r2SCAN+rVV10 predicts that triclinic C9H18N2O2 (P-1, No. 2) has a nearest neighbours (H–N) of 1.02 Å, a nearest neighbours (C–H) of 1.09 Å and a nearest neighbours (C–O) of 1.23 Å.
r2SCAN predicts that cubic CaPd7 (Fm-3m, No. 225) has a nearest neighbours (Ca–Pd) of 2.82 Å and a nearest neighbours (Pd–Pd) of 2.82 Å.
r2SCAN predicts that Sc2Cu3Al (P63/mmc) has a nearest neighbours (Cu–Al) of 2.52 Å, a nearest neighbours (Cu–Cu) of 2.52 Å and a nearest neighbours (Sc–Cu) of 2.86 Å.
r2SCAN predicts that cubic Zn13Al16 (I-43m, No. 217) has a nearest neighbours (Zn–Al) of 2.62 Å.
r2SCAN gives rhombohedral Hf2Fe3Co (R-3m, No. 166) a nearest neighbours (Fe–Co) of 2.47 Å and a nearest neighbours (Hf–Fe) of 2.89 Å.
r2SCAN gives monoclinic La8In3 (C2/m, No. 12) a nearest neighbours (La–La) of 3.34 Å and a nearest neighbours (La–In) of 3.43 Å.
r2SCAN predicts that orthorhombic Ag2BiAlS4 (Pmn21, No. 31) has a nearest neighbours (Al–S) of 2.23 Å, a nearest neighbours (Ag–S) of 2.54 Å and a nearest neighbours (Bi–S) of 2.60 Å.
r2SCAN+rVV10 gives monoclinic Tl3PbPu2S6 (C2/m, No. 12) a nearest neighbours (Pu–S) of 2.73 Å, a nearest neighbours (Pb–S) of 2.93 Å and a nearest neighbours (Tl–S) of 3.12 Å.
r2SCAN predicts that tetragonal Y2MgAu4Al3 (P-4m2, No. 115) has a nearest neighbours (Au–Al) of 2.44 Å, a nearest neighbours (Mg–Au) of 2.63 Å and a nearest neighbours (Y–Al) of 3.31 Å.
r2SCAN predicts that NbWCrMn (F-43m) has a nearest neighbours (Nb–Mn) of 2.62 Å and a nearest neighbours (W–Cr) of 2.62 Å.
r2SCAN predicts that tetragonal FePd2Au2 (I4/mmm, No. 139) has a nearest neighbours (Fe–Pd) of 2.59 Å and a nearest neighbours (Pd–Au) of 2.86 Å.
r2SCAN gives orthorhombic Ba2AuZn3 (Fmmm, No. 69) a nearest neighbours (Zn–Zn) of 2.63 Å, a nearest neighbours (Au–Zn) of 2.68 Å and a nearest neighbours (Ba–Au) of 3.48 Å.